{"formula": "In₄GaAsSb₄", "sg": "R3m, No. 160", "case": "neutral arsenic-on-indium antisite (site 1 of 4), 30-atom supercell, referenced to the pure elements", "xc": "DFT-PBEsol", "formation energy [eV]": 1.25}
{"formula": "Li₂SrSe₂", "sg": "P3̄m1, No. 164", "case": "neutral strontium self-interstitial, 30-atom supercell, referenced to the pure elements", "xc": "WC", "remark": "doubtful: it includes the strain energy of another functional's geometry", "formation energy [eV]": 2.30}
{"formula": "Hf₂Co₆B", "sg": "P4/mmm, No. 123", "case": "neutral hafnium-on-cobalt antisite (13-fold site), 36-atom supercell, referenced to the pure elements", "xc": "DFT-r2SCAN", "formation energy [eV]": 0.74}
{"formula": "Sr₁₄CaMg", "sg": "P4/mmm, No. 123", "case": "neutral strontium-site vacancy (site 5 of 5), 32-atom supercell, referenced to the pure elements", "xc": "DFT-PBEsol", "formation energy [eV]": 1.01}